Simulation summary

We ran PBEsol+DMFT on Cr3Fe (No. 63) ((001) biaxial strain, ε = -2.4%) and found that its long-time d-shell moment in the paramagnet (maximum over sites) is 1.099 Bohr magnetons, its largest instantaneous d-shell moment m_inst is 2.013 Bohr magnetons and its mass enhancement factor is 2.089.